{"formula": "amorphous SiO2 surface model (OH coverage = 4.1 nm⁻²)", "case": "band of the wag of CH2 bonded to two C (one mode per cell) at the reacting site after the step O-H* + O-Si(nPr)Cl2* → (O)2Si(nPr)Cl* + HCl (earlier: Si(nPr)Cl3 binds at O-H and loses Cl as HCl), slab model with a cell area of 1.5 nm²", "xc": "r2SCAN+rVV10", "remark": "such values missed their lab check in r2SCAN+rVV10; one small patch, and a learned potential made the glass; the product may have lower forms", "harmonic frequency ω [1/cm]": 1367}
{"formula": "tetragonal PTO", "sg": "P4mm", "case": "interstitial Pd atom (Pd_{i})", "xc": "HSE06", "distance between Pd and its nearest neighbor O in the +2 charge state [Å]": 1.98, "distance between Pd and its nearest neighbor O in the +1 charge state [Å]": 2.11, "distance between Pd and its nearest neighbor O in the 0 charge state [Å]": 2.09}
{"formula": "ordered Ga0.875Al0.125As", "sg": "F-43m", "case": "Pd on the Al site (PdAl), alloy with ordered site occupancies", "xc": "HSE06", "remark": "spin-orbit coupling matters here, and is left out; less sure for a partly filled d or f shell", "donor level (+/0) above Ev [eV]": 0.18, "donor ionization energy (+/0) [eV]": 1.30, "acceptor ionization energy (0/-) [eV]": 0.61, "acceptor level (0/-) below Ec [eV]": 0.88}
{"formula": "amorphous In-Ga-Zn oxide (In:Ga:Zn = 2:1:1)", "case": "O atom (bonded to 1 In, 1 Ga and 1 Zn; 3.86 Å from the defect) at an O vacancy (charge +2; the missing O was bonded to 1 In and 2 Ga; nearest metals Ga at 1.7 Å, Ga at 2.2 Å, In at 2.3 Å, Zn at 3.1 Å and In at 3.3 Å)", "xc": "r²SCAN", "remark": "such values missed their lab check; a learned potential made the glass; includes a lasting rearrangement of the glass", "¹⁷O quadrupole coupling constant (C_Q) [MHz]": 4.44, "EFG asymmetry parameter η": 0.15}
{"formula": "amorphous In-Ga-Zn oxide (In:Ga:Zn = 2:3:1)", "case": "O atom (bonded to 1 In, 1 Ga and 1 Zn at 1.85 to 2.09 Å), defect-free, quenched sample 3", "xc": "r2SCAN with semicore states", "remark": "such values missed their lab check; a learned potential made the glass", "¹⁷O quadrupole coupling constant (C_Q) [MHz]": 4.70}
{"formula": "baddeleyite-type hafnia", "case": "Se on the O site (SeO), O site with CN = 3, charge 0, relaxed off-site Se, directional avg.", "xc": "r2SCAN + T-matrix and Boltzmann transport", "remark": "this method missed its lab check; the host's anharmonic force constants fit less well than usual", "lattice thermal conductivity κL (300 K, 1e17 defects/cm³) [W/(m·K)]": 13.0, "lattice thermal conductivity at 300 K for a defect concentration of 1 × 10¹⁸ cm⁻³ [W/(m·K)]": 13.0, "phonon contribution to the thermal conductivity at 300 K with 1 × 10¹⁹ defects per cm³ [W/(m·K)]": 12.6, "lattice thermal conductivity at 300 K for a defect concentration of 1 × 10²⁰ cm⁻³ [W/(m·K)]": 10.4, "phononic thermal conductivity at 300 K with 1 × 10²¹ defects per cubic centimetre [W/(m·K)]": 5.49}
{"formula": "formation of OH* and H* from H2O* on the Ru(10-15) slab with EtCp preadsorbed at a surface density of 1.8 nm⁻²", "case": "periodic surface cell of 1.69 square nanometres", "xc": "harmonic transition-state theory on r2SCAN+rVV10//rev-vdW-DF2", "remark": "the same calculation in rev-vdW-DF2 missed its lab check on clean surfaces' barriers; any barrier to entering the layer is left out", "log10(reaction probability per collision from the gas) at 300 °C, site blocking by the layer ignored": -0.3}
{"formula": "trivalent silicon defect bonded to three carbon atoms near the interface of SiO2 on the polar faces of 4H-SiC", "case": "0.8 Å into the 4H-SiC from interface 1, the Si face, (0001), of 4H-SiC against SiO2, total charge 0, reaction: Si-H + H′2 → Si-H′ + HH′", "xc": "r²SCAN", "remark": "one path at one site in one model; an end point may not be fully relaxed; the reactants have a lower arrangement; the products have a lower arrangement; only H's modes are counted; the same calculation in HSE06 missed its lab check", "ZPE correction to Ea,fwd with ordinary hydrogen (protium) [eV]": -0.041, "ΔE_ZPE‡ (forward, D) [eV]": -0.029, "ΔZPE of the reverse barrier with hydrogen [eV]": -0.042, "zero-point energy correction to the reverse barrier for deuterium [eV]": -0.029, "reaction-energy shift from zero-point motion for ¹H [eV]": 0.001, "zero-point energy correction to the reaction energy, with deuterium [eV]": 0.001}
{"formula": "N vacancy in the interfacial region of pseudomorphic Al0.5Ga0.5N on GaN(0001)", "case": "GaN side of interface 1, the Ga-face (0001) of GaN facing Al0.5Ga0.5N, 4.2 Å in, 4 Ga neighbours", "xc": "TASK", "remark": "one site in one model; one charge is only metastable; the same calculation in HSE06 missed its lab check", "+3/+1 trap level above the GaN valence band edge [eV]": -0.03, "+2/+1 trap level above the GaN valence band edge [eV]": -0.12}
{"formula": "Mo(cyclo[CCHCHCHCH]) on Mo5Si3(110) (Si termination)", "xc": "rev-vdW-DF2", "remark": "this method missed its lab check", "formation energy relative to Mo(s), CH4(g) and H2(g) [eV]": 5.33}
{"formula": "hafnon (hafnium silicate)", "case": "N–N defect pair (NO–NO), charge +1, spin 1/2, about C1 symmetry, nucleus: Si with 3 O at 1.62 Å and 1 N at 1.76 Å, 2.56 Å from the atom with the most spin", "xc": "PBEsol on HSE06 geometries", "remark": "a lower, rearranged state exists", "Voronoi spin population of the atom [electrons]": 0.025}
{"formula": "amorphous In-Zn oxide (In:Zn = 5:1)", "case": "In atom (bonded to 5 O; to 6 O without the defect; 2.06 Å from the defect) at an O vacancy (charge +2; the missing O was bonded to 3 In; nearest metals In at 2.1 Å, In at 2.1 Å, In at 2.7 Å, Zn at 3.0 Å and In at 3.8 Å)", "xc": "LAK on r2SCAN geometries", "remark": "such values missed their lab check, which had only other elements; a learned potential made the glass", "¹¹⁵In quadrupolar coupling constant C_Q [MHz]": 234}
{"formula": "amorphous In-Ga oxide (In:Ga = 1:1)", "case": "Ga atom (bonded to 5 O at 1.94 to 2.03 Å), defect-free, quenched sample 8", "xc": "LAK on r2SCAN geometries", "remark": "such values missed their lab check; a learned potential made the glass", "gallium-71 quadrupolar coupling C_Q [MHz]": 20.2}
{"formula": "the aqueous cleavage of the Si-O bond of Si(CH3)2(OH)-OH (a cluster model of a low-k organosilicate) by acid hydrolysis with H3O⁺", "case": "3 further explicit waters, etchant at 1 mol/L, associative path", "xc": "DLPNO-CCSD(T)/CBS//B3LYP-D4 plus ωB97M-V/SMD solvation", "remark": "this method missed its lab check; probably too high, as the hydronium must stay beside the bond", "Gibbs free energy of association of the separated reactants into the reactant complex at 25 °C [kJ/mol]": 32.4, "free energy of the adduct intermediate relative to the isolated reactants at 25 °C [kJ/mol]": 79.8, "ΔG(separated reactants → product complex) at 25 °C [kJ/mol]": 31.6}
{"formula": "molybdenum", "sg": "Im-3m", "case": "substitutional Ru-Cl pair (both on Mo sites), 108-atom host supercell", "xc": "r²SCAN", "remark": "not checked against measurements; only an order of magnitude, with no vibrational entropy", "log₁₀ Keq for the pairing reaction X + Y ⇌ XY at 100 °C (dilute limit, concentrations normalized per host atom)": 5.9, "log₁₀ Keq for the pairing reaction X + Y ⇌ XY at 400 °C (dilute limit, concentrations normalized per host atom)": 3.7}
{"formula": "wurtzite zinc oxide", "sg": "P6_3mc", "case": "Te on the O site (TeO), charge +1, spin 1/2, about C1 symmetry, nucleus: Zn with 3 O at 1.93 to 1.94 Å and 1 Te at 2.53 Å, 2.53 Å from the atom with the most spin", "xc": "DD-PBE0 on HSE06 geometries", "⁶⁷Zn quadrupolar coupling constant CQ [MHz]": 33.8, "Voronoi spin population of the atom [electrons]": 0.035}
{"formula": "SiO2 on Si(001) (model 3)", "case": "Si atom (bonded to 1 N at 1.71 Å and 3 Si at 2.30 to 2.39 Å; bonded to the added N; 0.8 Å into the Si from the interface) at a Si dangling bond (backed by three Si, a centre of the Pb family) with added NH2 (charge 0; 0.1 Å into the amorphous SiO2 from the interface) in a stack", "xc": "PBEsol ΔSCF on HSE06 geometries", "remark": "atoms' shifts narrowly missed their lab check; one small model of the interface; the frozen core made Si's shifts 12% too large in test molecules", "defect-induced shift in the Si 2p binding energy of the same atom [eV]": 0.24, "initial-state contribution to the Si 2p core-level shift relative to the same atom without the defect [eV]": 0.16, "screening part of the defect-induced Si 2p core-level shift (same atom, with vs. without the defect) [eV]": 0.08}
{"formula": "rutile SnO2", "sg": "P42/mnm", "case": "Co on Sn's site, neutral, 1 unpaired electron", "xc": "HSE06 (partly with r2SCAN force constants) + T-matrix", "remark": "not checked against measurements; leaves out scattering by the defect's spin or reorientation", "lowest resonant phonon-scattering frequency, sharp or broad, from the scattering phase shifts [THz]": 4.5}
{"formula": "amorphous Ga-Zn-O with Ga:Zn = 5:1", "case": "O atom (bonded to 2 Ga and 1 Zn; 3.69 Å from the defect) at interstitial H (charge +1; as a hydroxyl; nearest metals Ga at 2.3 Å, Ga at 2.4 Å, Ga at 2.6 Å, Zn at 2.6 Å and Ga at 3.1 Å)", "xc": "LAK on r2SCAN geometries", "remark": "such values missed their lab check; a learned potential made the glass", "¹⁷O quadrupole coupling constant (C_Q) [MHz]": 4.85}
{"formula": "Er-doped, O-deficient tetragonal Hf0.5Zr0.5O2 (P42/nmc) with Er on 6.25% of cation sites and compensating vacancies on 1.56% of O sites", "case": "polar-phase (111) in-plane lattice, ε∥ = -2%, this phase in its lowest-energy epitaxial orientation, single quasirandom Hf15Zr15Er2O63 supercell", "xc": "LDA", "remark": "the same calculation in r2SCAN+rVV10 missed its lab check; the tetragonal cell is distorted, and is tetragonal only on average", "energy difference from the polar Pca2_1 film, E − E_film(Pca2_1) [meV per formula unit]": -14.6}
{"formula": "reaction in which H2O2 oxidizes the Si-Si bond of the silicon model cluster Si(SiH3)F2-SiH3 in water", "case": "no further explicit waters, etchant at 1 mol/L, one-step oxidation", "xc": "r2SCAN-D4/SMD//B3LYP-D4", "remark": "this method missed its lab check; the change with temperature is unreliable; a closed shell was kept, though an open one is lower", "log10 of the Eyring rate constant per bond (s⁻¹) at 80 °C and 1 M etchant": 2.1}
{"formula": "amorphous 3:2:1 indium-gallium-zinc oxide", "case": "O atom (bonded to 1 In and 2 Ga; 3.02 Å from the defect) at an O vacancy (charge 0; the missing O was bonded to 1 In and 2 Ga; nearest metals In at 1.7 Å, Ga at 1.8 Å, Ga at 2.6 Å, Ga at 3.1 Å and In at 3.8 Å)", "xc": "r²SCAN", "remark": "such values missed their lab check; a learned potential made the glass", "¹⁷O quadrupole coupling constant (C_Q) [MHz]": 5.75, "EFG asymmetry parameter η": 0.15}
{"formula": "zinc-blende indium phosphide", "sg": "F-43m", "case": "P–P defect pair (PIn–PIn), charge -1, spin 1/2, about C1 symmetry, nucleus: P with 3 In at 2.54 to 2.56 Å and 1 P at 2.70 Å, 2.7 Å from the atom with the most spin", "xc": "PBEsol on HSE06 geometries", "remark": "this charge is never the stable one", "Voronoi spin population of the atom [electrons]": 0.157}
{"formula": "Mo3Si", "sg": "Pm-3n", "case": "Zr on Mo's site", "xc": "RPBE on r2SCAN geometries", "remark": "not checked against measurements", "solution energy of Zr relative to bulk Zr and bulk Mo [eV]": -0.04}